Relaxed structures from a DFT study of these cases:
- C on Ga's site with added H near the interface of Al2O3 on GaN(0001)
- C on Ga's site near the interface of Al2O3 on GaN(0001)

They can include metastable forms and reference structures, such as a clean host or a free molecule. Learned potentials proposed many of the starting structures, and made any amorphous part.

A periodic cell (Al52CGa74H5N75O79), relaxed in r2SCAN:
286
Lattice="11.4785 0 0 -0.4415 11.47 0 -0.3313 -0.3754 23.6772" pbc="T T T"
N 7.854 5.505 0.041
N 0.793 10.097 0.04
N 8.739 2.464 0.118
N 2.525 4.014 0.084
N 10.949 4.793 0.13
N 6.541 0.181 0.247
N 0.338 1.699 0.197
N 4.745 6.275 0.178
N 1.685 7.073 0.248
N 6.96 8.566 0.162
N 3.905 9.374 0.196
N 10.037 7.842 0.292
N 9.156 10.898 0.289
Ga 5.16 1.493 0.684
Ga 2.161 2.205 0.71
Ga 7.352 3.746 0.679
Ga 2.545 10.636 0.75
Ga 10.474 3.017 0.777
Ga 4.312 4.479 0.757
Ga 1.223 5.255 0.799
Ga 9.569 6.013 0.805
Ga 6.552 6.762 0.781
Ga 3.479 7.586 0.83
Ga 0.337 8.363 0.828
Ga 5.664 9.838 0.843
Ga 10.967 11.348 0.8
Ga 8.303 0.739 0.863
Ga 8.682 9.096 0.896
N 5.189 1.458 2.677
N 2.118 2.223 2.683
N 10.505 2.986 2.729
N 7.396 3.744 2.677
N 4.31 4.514 2.718
N 1.227 5.285 2.736
N 6.528 6.81 2.74
N 2.538 10.642 2.713
N 10.959 11.393 2.742
N 8.297 0.703 2.791
N 9.605 6.03 2.75
N 3.433 7.591 2.767
N 0.346 8.34 2.756
N 8.72 9.116 2.819
N 5.639 9.874 2.783
Ga 3.435 0.952 3.349
Ga 5.64 3.237 3.337
Ga 6.516 0.203 3.381
Ga 0.36 1.713 3.365
Ga 8.726 2.501 3.373
Ga 2.549 4.007 3.358
Ga 10.943 4.773 3.382
Ga 7.835 5.516 3.364
Ga 4.758 6.301 3.367
Ga 1.665 7.064 3.4
Ga 10.054 7.818 3.394
Ga 6.953 8.591 3.42
Ga 3.857 9.384 3.396
Ga 0.792 10.113 3.389
Ga 9.195 10.902 3.419
N 6.543 0.204 5.334
N 3.431 0.955 5.318
N 0.366 1.711 5.334
N 8.74 2.485 5.328
N 5.641 3.251 5.298
N 2.547 4.031 5.311
N 10.944 4.776 5.33
N 7.832 5.535 5.312
N 4.75 6.335 5.32
N 1.655 7.067 5.333
N 10.042 7.821 5.327
N 0.777 10.09 5.318
N 6.954 8.624 5.364
N 3.833 9.408 5.366
N 9.232 10.904 5.383
Ga 5.205 1.47 5.943
Ga 4.32 4.54 5.927
Ga -0.014 -0.088 5.993
Ga 8.323 0.693 5.982
Ga 2.132 2.257 5.953
Ga 10.508 2.995 5.952
Ga 7.408 3.756 5.956
Ga 1.219 5.299 5.998
Ga 9.598 6.043 5.964
Ga 6.524 6.823 5.958
Ga 3.402 7.598 5.963
Ga 8.749 9.105 5.983
Ga 5.615 9.902 5.975
Ga 2.473 10.665 5.978
Ga 0.319 8.32 6.054
N 8.394 0.65 7.941
N 5.226 1.474 7.891
N 2.162 2.305 7.905
N 10.515 2.991 7.904
N 7.422 3.74 7.905
N 4.338 4.57 7.872
N 9.558 6.007 7.899
N 6.525 6.853 7.902
N 3.375 7.631 7.913
N 0.272 8.27 7.929
N 8.751 9.116 7.926
N 5.548 9.934 7.923
N 0.234 -0.084 8
N 1.212 5.288 7.967
N 2.269 10.777 7.979
Ga 0.414 1.834 8.55
Ga 8.758 2.462 8.544
Ga 5.646 3.277 8.509
Ga 2.594 4.077 8.545
Ga 4.743 6.372 8.496
Ga 6.945 8.662 8.511
Ga 6.566 0.22 8.571
Ga 3.477 1.074 8.589
Ga 10.892 4.802 8.57
Ga 7.818 5.544 8.564
Ga 1.59 7.138 8.588
Ga 10.062 7.779 8.577
Ga 3.747 9.415 8.55
Ga 9.331 10.836 8.606
C 0.988 10.87 8.681
N 0.987 10.818 9.979
N 5.638 3.295 10.435
N 4.738 6.386 10.419
N 6.925 8.689 10.441
N 6.556 0.272 10.518
N 3.508 1.066 10.524
N 0.424 1.977 10.502
N 8.762 2.451 10.485
N 2.632 4.065 10.506
N 7.742 5.519 10.527
N 9.926 7.649 10.511
N 3.81 9.427 10.471
N 9.312 10.815 10.53
N 10.853 4.806 10.553
N 1.647 7.055 10.585
H 0.196 1.033 10.786
Ga 1.209 5.246 11.019
Ga 7.393 3.71 11.057
Ga 4.4 4.618 11.074
Ga 6.469 6.892 11.073
Ga 3.421 7.637 11.105
Ga 8.707 9.04 11.082
Ga 5.608 9.962 11.07
Ga 2.593 10.756 11.108
Ga 8.39 0.637 11.185
Ga 5.237 1.566 11.189
Ga 2.222 2.322 11.202
Ga 10.446 3.041 11.156
Ga 9.453 5.992 11.284
Ga 0.208 8.121 11.342
Ga -0.404 10.364 11.305
H 8.401 0.573 12.715
O 1.102 4.984 12.85
O 6.55 7.421 12.835
O 7.322 3.333 12.877
O 4.794 4.788 12.929
O 3.858 7.533 12.896
O 9.056 8.938 12.925
O 5.278 10.046 12.876
O 4.805 1.92 12.969
O 1.859 2.43 13.027
O 2.502 10.857 12.992
O 10.401 2.993 13.085
O 8.976 6.105 13.157
O -0.264 10.674 13.154
O 0.147 7.724 13.286
Al 8.109 7.665 13.674
Al 5.617 3.304 13.763
Al 0.527 3.545 13.801
Al 5.26 8.438 13.81
Al 8.734 2.887 13.899
Al 4.042 6.089 13.911
Al 4.095 10.974 13.947
Al 0.844 6.298 13.998
Al 10.567 9.126 14.117
Al 1.122 11.089 14.291
Al 2.882 2.357 14.496
O 8.678 1.312 14.756
O 2.454 6.146 14.773
O -0.293 5.164 14.859
Al 9.326 5.724 14.924
O 6.946 8.638 14.866
O 5.577 0.455 15.026
O 4.139 3.559 14.995
O 4.194 9.461 14.963
O 3.122 0.669 15.135
O 5.066 6.893 15.07
O 9.609 7.607 15.127
O 0.455 0.746 15.203
O 6.666 2.963 15.236
O 8.961 4.009 15.195
O 9.453 10.219 15.241
O 0.735 9.586 15.251
Al 10.173 0.476 15.368
O 1.402 3.087 15.35
Al 7.054 1.164 15.604
O 7.508 5.936 15.677
Al 7.958 9.637 15.956
Al 6.489 7.327 16.133
Al 7.455 4.212 16.304
Al 4.546 0.823 16.509
Al 2.441 6.476 16.512
Al 0.643 1.964 16.641
O 7.275 11.096 16.581
Al 4.339 3.936 16.724
Al -0.165 5.07 16.658
Al 4.064 9.164 16.654
O 10.34 1.445 16.832
O 0.75 6.513 16.862
O 2.606 8.194 16.869
Al 0.979 9.05 16.902
O 9.725 5.822 16.979
Al 9.597 7.605 17.041
O 7.952 8.273 17.102
O 6.167 1.442 17.224
O 3.812 2.333 17.268
O 5.912 4.502 17.374
O 3.222 5.184 17.42
O 5.323 8.069 17.356
O 10.763 8.883 17.448
O 0.02 3.554 17.511
O 3.986 10.749 17.474
O 8.507 3.811 17.785
Al 9.567 2.45 18.027
Al 7.158 0.366 18.098
O 1.526 1.382 18.124
O 1.554 9.836 18.48
Al 9.052 5.353 18.71
O 8.506 1.187 18.77
Al 3.282 2.302 18.958
O 9.683 7.218 19.021
Al 5.067 7.681 19.068
Al 10.27 9.302 19.126
Al 1.538 -0.037 19.211
Al 5.88 4.632 19.2
O 5.911 10.797 19.268
O -0.627 11.018 19.313
Al 0.311 3.473 19.395
O 2.132 3.667 19.361
O 10.707 4.96 19.446
Al 2.927 5.31 19.38
O 4.642 6.012 19.416
O 3.746 8.813 19.448
O 8.682 10.122 19.365
Al 4.097 10.65 19.375
O 10.575 2.194 19.502
O 1.666 6.634 19.456
O 3.396 0.595 19.611
Al 9.87 0.502 19.692
O 4.793 3.267 19.668
O 7.523 5.203 19.71
Al 1.943 8.438 19.662
Al -0.204 6.665 19.828
O 6.492 8.093 19.947
Al 7.115 9.681 19.874
O 0.111 8.497 20.09
O 1.581 -0.284 21.144
O 6.726 2.088 21.349
O 0.531 3.629 21.319
O 3.041 5.137 21.307
O 3.98 10.624 21.341
O 9.323 0.634 21.421
O 5.794 4.771 21.535
O 2.036 8.645 21.483
O 3.401 2.286 21.563
Al 5.23 2.939 21.557
O 8.956 3.859 21.584
O 10.773 6.316 21.565
O 7.24 9.759 21.644
Al 3.164 0.458 21.686
Al 7.592 5.133 21.655
O 8.012 6.922 21.731
O 10.023 9.266 21.745
O 4.826 7.642 21.755
Al 0.474 9.591 21.774
Al 8.341 2.135 21.906
Al 2.231 3.644 21.872
Al 10.601 4.519 21.929
Al 6.625 8.072 21.9
Al 4.471 5.898 21.995
Al 3.663 9.005 22.018
Al 9.619 7.529 22.145
Al 8.761 10.481 22.15
H 6.244 -0.227 22.903
H -0.013 1.305 22.853
H 1.361 6.727 22.905
N 3.092 0.519 23.662
N 5.257 2.872 23.657

A periodic cell (Al52CGa74H5N75O79, charge +5, net moment 1 μB), relaxed in r2SCAN:
286
Lattice="11.4785 0 0 -0.4415 11.47 0 -0.3313 -0.3754 23.6772" pbc="T T T"
N 7.87 5.494 0.041
N 0.812 10.087 0.047
N 8.755 2.452 0.1
N 2.54 4.015 0.083
N 10.964 4.79 0.141
N 6.555 0.17 0.241
N 0.35 1.697 0.19
N 4.761 6.263 0.177
N 6.975 8.552 0.164
N 3.92 9.36 0.217
N 1.697 7.064 0.263
N 10.052 7.834 0.294
N 9.172 10.9 0.268
Ga 5.182 1.485 0.666
Ga 2.172 2.205 0.683
Ga 7.37 3.737 0.662
Ga 4.327 4.472 0.75
Ga 2.563 10.631 0.736
Ga 8.314 0.733 0.842
Ga 10.482 3.014 0.762
Ga 1.234 5.249 0.803
Ga 9.58 6.008 0.801
Ga 6.568 6.75 0.776
Ga 3.493 7.568 0.826
Ga 0.349 8.353 0.822
Ga 5.688 9.829 0.834
Ga 10.978 11.346 0.776
Ga 8.696 9.093 0.873
N 5.202 1.462 2.669
N 2.124 2.231 2.666
N 10.504 2.993 2.724
N 7.404 3.742 2.677
N 4.319 4.511 2.722
N 6.537 6.807 2.749
N 2.555 10.646 2.721
N 10.959 11.4 2.741
N 8.297 0.706 2.784
N 1.231 5.281 2.753
N 9.613 6.03 2.763
N 3.442 7.578 2.774
N 0.354 8.336 2.771
N 8.73 9.11 2.814
N 5.658 9.872 2.786
Ga 3.446 0.975 3.302
Ga 0.366 1.736 3.314
Ga 5.65 3.238 3.323
Ga 2.56 4.006 3.345
Ga 0.798 10.12 3.328
Ga 6.519 0.204 3.364
Ga 8.731 2.501 3.358
Ga 10.944 4.77 3.374
Ga 7.842 5.513 3.353
Ga 4.772 6.293 3.357
Ga 1.678 7.056 3.379
Ga 10.054 7.814 3.37
Ga 6.966 8.586 3.408
Ga 3.881 9.37 3.35
Ga 9.181 10.899 3.37
N 6.529 0.208 5.34
N 3.427 0.992 5.299
N 0.365 1.747 5.308
N 8.743 2.487 5.336
N 5.639 3.256 5.302
N 2.544 4.034 5.322
N 7.841 5.543 5.324
N 4.753 6.339 5.333
N 0.782 10.124 5.313
N 10.94 4.776 5.351
N 1.656 7.072 5.355
N 10.057 7.827 5.354
N 6.972 8.628 5.378
N 3.853 9.391 5.354
N 9.204 10.901 5.369
Ga -0.065 -0.031 5.811
Ga 2.535 10.688 5.8
Ga 5.199 1.483 5.929
Ga 7.404 3.761 5.933
Ga 4.319 4.543 5.913
Ga 6.53 6.827 5.946
Ga 0.335 8.343 5.905
Ga 8.303 0.704 5.957
Ga 2.116 2.268 5.95
Ga 10.502 2.996 5.957
Ga 1.216 5.289 5.973
Ga 9.6 6.039 5.953
Ga 3.415 7.595 5.951
Ga 8.753 9.111 5.977
Ga 5.629 9.901 5.958
N 0.25 -0.064 7.94
N 8.366 0.647 7.939
N 5.162 1.462 7.899
N 2.115 2.314 7.938
N 10.519 2.959 7.944
N 7.404 3.745 7.897
N 4.315 4.578 7.874
N 9.585 6.021 7.929
N 6.536 6.868 7.91
N 3.358 7.637 7.937
N 5.539 9.921 7.931
N 2.219 10.796 7.928
N 1.188 5.301 7.973
N 0.301 8.287 7.968
N 8.795 9.118 7.965
C 0.889 10.6 8.137
Ga 6.524 0.224 8.539
Ga 8.728 2.468 8.527
Ga 5.621 3.274 8.483
Ga 2.582 4.076 8.547
Ga 7.807 5.534 8.547
Ga 4.762 6.362 8.486
Ga 6.952 8.67 8.517
Ga 3.41 1.079 8.592
Ga 0.406 1.806 8.635
Ga 10.888 4.767 8.589
Ga 3.761 9.407 8.562
Ga 9.279 10.868 8.614
Ga 1.683 7.017 8.653
Ga 9.966 7.737 8.662
N 0.561 9.395 8.732
H 0.593 9.845 10.264
N 5.591 3.282 10.411
N 4.752 6.386 10.415
N 6.477 0.278 10.484
N 8.707 2.483 10.464
N 2.584 4.052 10.516
N 7.776 5.553 10.515
N 7.001 8.732 10.457
N 3.774 9.458 10.513
N 3.347 0.971 10.555
N 0.335 1.71 10.627
N 10.857 4.788 10.571
N 1.653 7.101 10.638
N 10.056 7.765 10.62
N 9.288 10.925 10.577
Ga 7.345 3.742 11.044
Ga 6.499 6.914 11.048
Ga 8.247 0.718 11.149
Ga 5.158 1.555 11.149
Ga 10.416 2.997 11.13
Ga 4.373 4.606 11.06
Ga 1.204 5.248 11.083
Ga 3.472 7.636 11.127
Ga 5.635 9.966 11.064
Ga 2.107 2.313 11.219
Ga 8.782 9.151 11.161
Ga 9.471 5.993 11.316
O 0.708 10.088 11.254
Ga 2.636 10.732 11.356
Ga 0.237 8.017 11.547
Ga 11.24 0.114 11.563
H 8.361 0.568 12.675
O 7.247 3.331 12.848
O 6.603 7.444 12.797
O 4.842 1.796 12.945
O 4.764 4.729 12.909
O 1.012 5.139 12.892
O 3.939 7.576 12.893
O 5.377 10.058 12.893
O 1.758 2.555 13.029
O 9.185 8.969 12.994
O 10.304 2.951 13.055
O 8.98 6.126 13.161
O 2.572 10.925 13.245
O 0.231 7.849 13.413
O -0.05 0.074 13.518
Al 8.137 7.672 13.659
Al 5.549 3.238 13.752
Al 0.356 3.688 13.763
Al 5.349 8.4 13.843
Al 8.621 2.863 13.877
Al 4.117 6.088 13.862
Al 4.266 10.917 13.984
Al 0.846 6.335 14.252
Al 1.143 11.169 14.325
Al 10.483 8.95 14.396
Al 2.681 2.534 14.542
O 8.551 1.252 14.708
O 2.577 6.12 14.693
O 11.024 5.102 14.754
Al 10.12 0.423 14.944
O 7.01 8.569 14.856
O 4.088 3.505 15.014
Al 9.255 5.66 14.958
O 5.146 6.857 15.033
O 4.34 9.46 15.013
O 5.205 0.616 15.192
O 6.609 2.91 15.213
O 8.903 3.934 15.184
O 9.613 7.547 15.182
O 1.258 3.324 15.34
O 0.594 9.758 15.252
O 9.417 10.197 15.283
O 2.159 0.995 15.395
Al 6.921 1.137 15.598
O 7.536 5.867 15.751
Al 7.924 9.593 15.996
Al 6.517 7.266 16.167
O 10.796 1.372 16.283
Al 7.443 4.112 16.346
O 0.78 6.471 16.326
Al 2.527 6.505 16.42
O 7 10.978 16.42
Al -0.118 4.963 16.532
Al 0.975 2.016 16.662
Al 4.332 3.944 16.744
Al 4.104 9.167 16.709
O 2.578 8.243 16.757
Al 4.653 0.891 16.867
Al 0.993 9.14 16.911
O 9.808 5.742 17.007
O 7.955 8.23 17.122
Al 9.592 7.519 17.158
O 6.275 1.468 17.321
O 3.79 2.357 17.361
O 5.92 4.443 17.389
O 3.208 5.204 17.377
O 5.316 8.007 17.351
O 10.812 8.804 17.419
O 0.01 3.477 17.485
O 4.018 10.742 17.547
Al 9.855 2.34 17.707
O 8.609 3.631 17.716
Al 7.279 0.268 18.035
O 1.572 1.413 18.243
O 8.832 0.952 18.265
O 1.589 9.846 18.462
Al 9.099 5.134 18.689
O 9.728 7.225 19.02
Al 3.31 2.325 19.125
Al 5.084 7.647 19.083
Al 10.305 9.257 19.126
Al 5.896 4.611 19.233
Al 1.577 -0.055 19.257
O 2.129 3.706 19.345
O 1.644 6.647 19.314
O 8.712 10.07 19.327
O 6 10.792 19.263
O -0.581 10.97 19.273
O 10.599 2.134 19.37
Al 0.32 3.426 19.432
O 10.75 4.924 19.445
Al 2.915 5.335 19.37
O 4.642 5.981 19.392
O 3.766 8.796 19.416
Al 4.177 10.624 19.463
Al 9.919 0.466 19.599
O 3.471 0.566 19.633
O 4.823 3.249 19.699
O 7.572 5.122 19.664
Al 1.961 8.435 19.657
Al -0.202 6.647 19.837
O 6.515 8.054 19.939
Al 7.163 9.629 19.877
O 0.15 8.486 20.097
O 1.617 -0.314 21.142
O 9.304 0.621 21.314
O 6.756 2.082 21.315
O 0.527 3.572 21.325
O 3.024 5.163 21.296
O 4.024 10.591 21.366
O 3.373 2.284 21.5
O 5.818 4.777 21.505
O 2.069 8.612 21.478
Al 5.267 2.933 21.564
O 8.987 3.845 21.576
Al 7.623 5.115 21.647
O 10.798 6.3 21.566
O 7.273 9.725 21.639
Al 3.191 0.439 21.692
O 8.036 6.896 21.719
O 4.845 7.625 21.745
O 10.048 9.255 21.737
Al 0.495 9.562 21.774
Al 8.366 2.123 21.885
Al 2.231 3.655 21.876
Al 10.619 4.507 21.942
Al 6.647 8.046 21.903
Al 4.48 5.887 21.991
Al 3.684 8.973 22.045
Al 9.637 7.517 22.142
Al 8.785 10.482 22.118
H 0 1.31 22.844
H 6.258 -0.246 22.897
H 1.372 6.713 22.919
N 5.269 2.865 23.635
N 3.112 0.517 23.655

A periodic cell (Al52CGa74H5N75O79, charge +5, net moment 1 μB), relaxed in r2SCAN:
286
Lattice="11.4785 0 0 -0.4415 11.47 0 -0.3313 -0.3754 23.6772" pbc="T T T"
N 7.873 5.484 0.035
N 8.758 2.446 0.096
N 2.544 4 0.075
N 10.968 4.779 0.125
N 0.82 10.079 0.064
N 6.562 0.163 0.237
N 0.354 1.686 0.191
N 4.771 6.253 0.166
N 6.984 8.543 0.159
N 3.934 9.356 0.218
N 1.706 7.051 0.255
N 10.058 7.822 0.285
N 9.178 10.896 0.264
Ga 5.191 1.48 0.659
Ga 2.179 2.195 0.674
Ga 7.372 3.728 0.653
Ga 4.331 4.463 0.736
Ga 2.579 10.624 0.72
Ga 8.318 0.729 0.834
Ga 10.483 3.007 0.751
Ga 1.238 5.231 0.783
Ga 9.582 5.991 0.78
Ga 6.574 6.741 0.764
Ga 3.507 7.558 0.803
Ga 0.352 8.331 0.798
Ga 5.702 9.823 0.828
Ga 10.977 11.341 0.765
Ga 8.701 9.087 0.855
N 5.207 1.451 2.665
N 2.124 2.217 2.66
N 10.505 2.977 2.717
N 7.405 3.728 2.67
N 4.32 4.5 2.712
N 1.231 5.259 2.734
N 9.61 6.009 2.743
N 6.539 6.798 2.739
N 2.562 10.635 2.742
N 8.3 0.696 2.78
N 3.449 7.567 2.756
N 0.353 8.312 2.78
N 8.726 9.104 2.798
N 5.663 9.866 2.78
N 10.964 11.384 2.766
Ga 0.806 10.096 3.205
Ga 3.454 0.981 3.295
Ga 0.371 1.736 3.315
Ga 5.652 3.23 3.318
Ga 2.565 3.992 3.336
Ga 7.836 5.497 3.342
Ga 4.777 6.279 3.347
Ga 1.699 7.021 3.346
Ga 10.025 7.791 3.334
Ga 3.898 9.348 3.34
Ga 6.521 0.197 3.365
Ga 8.73 2.491 3.357
Ga 10.943 4.755 3.362
Ga 6.964 8.574 3.4
Ga 9.169 10.887 3.371
N 6.519 0.202 5.34
N 3.435 1.012 5.29
N 0.366 1.755 5.306
N 8.738 2.479 5.334
N 5.638 3.253 5.295
N 2.549 4.014 5.31
N 10.934 4.771 5.337
N 7.821 5.526 5.31
N 4.749 6.332 5.319
N 1.677 7.023 5.315
N 9.997 7.794 5.31
N 3.863 9.375 5.34
N 6.965 8.619 5.368
N 0.774 10.109 5.437
N 9.186 10.894 5.365
Ga 0.272 8.143 5.838
Ga 2.643 10.725 5.802
Ga 11.343 0.031 5.85
Ga 5.21 1.494 5.947
Ga 7.396 3.75 5.942
Ga 4.32 4.537 5.915
Ga 9.567 6.003 5.948
Ga 6.522 6.819 5.947
Ga 8.284 0.704 5.975
Ga 2.116 2.265 5.973
Ga 10.489 3 5.967
Ga 1.22 5.246 5.971
Ga 3.419 7.582 5.954
Ga 8.734 9.105 5.985
Ga 5.638 9.894 5.971
H 0.83 9.941 6.444
N 8.354 0.647 7.946
N 5.152 1.466 7.907
N 2.109 2.308 7.94
N 10.513 2.952 7.94
N 7.397 3.743 7.899
N 4.31 4.578 7.866
N 9.57 6.016 7.909
N 6.526 6.868 7.904
N 3.354 7.641 7.918
N 0.278 8.233 7.882
N 5.525 9.925 7.934
N 2.218 10.796 7.949
N 0.231 -0.068 7.967
N 1.183 5.289 7.954
N 8.779 9.123 7.952
C 0.873 10.57 8.169
Ga 8.723 2.467 8.547
Ga 5.613 3.279 8.503
Ga 2.58 4.07 8.549
Ga 4.752 6.363 8.489
Ga 6.936 8.672 8.526
Ga 6.509 0.228 8.566
Ga 3.4 1.075 8.626
Ga 10.876 4.764 8.582
Ga 7.798 5.535 8.554
Ga 1.68 7.012 8.635
N 0.557 9.337 8.642
Ga 3.745 9.408 8.588
Ga 9.268 10.866 8.641
Ga 0.4 1.801 8.664
Ga 9.945 7.737 8.651
N 5.585 3.302 10.424
N 4.738 6.397 10.411
N 6.46 0.293 10.506
N 8.705 2.494 10.479
N 2.571 4.07 10.503
N 10.842 4.798 10.549
N 7.785 5.575 10.513
N 6.978 8.742 10.457
N 3.752 9.469 10.525
N 3.337 0.975 10.572
N 0.329 1.718 10.635
N 1.638 7.132 10.597
N 10.052 7.801 10.583
N 9.272 10.939 10.587
Ga 1.179 5.286 11.027
Ga 6.486 6.918 11.04
Ga 10.423 3.003 11.149
Ga 7.348 3.763 11.051
Ga 4.354 4.623 11.077
Ga 3.452 7.644 11.13
Ga 5.605 9.976 11.076
Ga 8.246 0.725 11.168
Ga 5.13 1.573 11.177
Ga 2.101 2.326 11.222
Ga 8.764 9.162 11.153
Ga 9.495 6.038 11.306
Ga 0.275 8.268 11.388
O 0.711 10.145 11.397
Ga 2.533 10.715 11.355
Ga -0.169 0.049 11.531
H 8.315 0.588 12.695
O 1.02 5.116 12.835
O 6.568 7.411 12.795
O 7.254 3.39 12.86
O 4.708 4.78 12.922
O 3.865 7.559 12.914
O 5.373 10.022 12.905
O 4.784 1.915 12.951
O 1.773 2.569 13.028
O 9.134 8.963 12.982
O 10.322 3.016 13.069
O 9.007 6.14 13.158
O 0.196 7.895 13.295
O 2.605 10.946 13.264
O -0.055 0.113 13.544
Al 8.105 7.657 13.642
Al 5.55 3.313 13.756
Al 0.396 3.696 13.788
Al 5.321 8.359 13.844
Al 8.637 2.902 13.883
Al 4.004 6.088 13.921
Al 0.816 6.391 14.029
Al 4.259 10.865 14.002
Al 1.145 11.158 14.309
Al 10.477 8.961 14.352
Al 2.73 2.51 14.52
O 8.573 1.286 14.707
O -0.357 5.226 14.819
O 2.426 6.19 14.766
Al 10.137 0.425 14.926
O 6.993 8.541 14.852
O 4.09 3.563 15.021
Al 9.286 5.701 14.964
O 5.099 6.836 15.044
O 4.339 9.428 15.029
O 5.224 0.614 15.153
O 6.633 2.934 15.201
O 8.966 3.968 15.188
O 9.652 7.561 15.193
O 0.597 9.736 15.235
O 9.405 10.199 15.247
O 1.291 3.297 15.331
O 2.189 0.978 15.394
Al 6.936 1.146 15.57
O 7.523 5.87 15.69
Al 7.927 9.58 15.971
Al 6.503 7.252 16.158
O 10.812 1.349 16.288
Al 7.47 4.128 16.327
O 7.007 10.974 16.391
Al 2.425 6.495 16.522
Al 0.992 2.009 16.638
Al -0.152 5.005 16.621
Al 4.351 3.963 16.75
Al 4.092 9.147 16.72
Al 4.662 0.884 16.83
O 0.74 6.451 16.841
O 2.562 8.247 16.77
Al 0.977 9.142 16.916
O 9.722 5.747 17.026
O 7.956 8.227 17.115
Al 9.61 7.543 17.175
O 6.282 1.464 17.292
O 3.81 2.358 17.334
O 5.947 4.459 17.388
O 3.245 5.214 17.409
O 5.317 7.996 17.358
O 10.783 8.88 17.416
O -0.003 3.459 17.474
O 4.026 10.742 17.535
Al 9.87 2.309 17.687
O 8.608 3.591 17.705
Al 7.284 0.26 18.003
O 1.592 1.422 18.24
O 8.84 0.928 18.257
O 1.6 9.85 18.47
Al 9.089 5.077 18.678
O 9.773 7.29 19.036
Al 3.299 2.316 19.077
Al 5.097 7.645 19.086
Al 10.315 9.254 19.139
Al 5.903 4.604 19.227
O 6.011 10.796 19.248
Al 1.583 -0.054 19.257
O -0.57 10.975 19.298
O 10.595 2.128 19.367
Al 0.321 3.417 19.412
O 2.133 3.699 19.351
O 10.747 4.925 19.43
Al 2.936 5.325 19.387
O 4.665 5.981 19.429
O 1.698 6.65 19.423
O 3.787 8.805 19.427
O 8.728 10.078 19.376
Al 4.189 10.633 19.448
Al 9.92 0.459 19.601
O 3.478 0.571 19.636
O 4.815 3.247 19.685
O 7.581 5.11 19.665
Al 1.983 8.442 19.674
Al -0.168 6.652 19.817
O 6.528 8.058 19.944
Al 7.166 9.638 19.879
O 0.179 8.505 20.115
O 1.628 -0.305 21.155
O 9.312 0.624 21.322
O 6.755 2.074 21.314
O 0.531 3.56 21.316
O 3.047 5.133 21.31
O 4.049 10.6 21.366
O 3.397 2.274 21.525
Al 5.263 2.924 21.548
O 5.832 4.76 21.506
O 2.09 8.633 21.5
O 8.992 3.837 21.57
Al 7.631 5.105 21.637
O 10.814 6.293 21.554
O 7.27 9.727 21.646
Al 3.209 0.439 21.682
O 8.044 6.888 21.718
O 4.858 7.623 21.752
O 10.061 9.251 21.754
Al 0.508 9.563 21.764
Al 8.368 2.118 21.877
Al 2.238 3.635 21.862
Al 10.628 4.501 21.92
Al 6.658 8.041 21.892
Al 4.497 5.879 21.974
Al 3.709 8.982 22.038
Al 9.65 7.508 22.121
Al 8.791 10.478 22.104
H 0.001 1.294 22.846
H 6.264 -0.251 22.893
H 1.378 6.702 22.91
N 5.276 2.856 23.636
N 3.121 0.508 23.66
